First-principles data

Task: estimate the DFT-PBEsol result for orthorhombic Pt₃S (Cmcm, #63).
Answer: mean atomic volume 15.9 Å3/atom

Q: What does PET-OMat-S (machine-learned potential) give for tetragonal Y₂PdAg (P4/mmm, #123) (-1% biaxial strain parallel to (110))?
A: The mean atomic volume is 22.7 Å3/atom.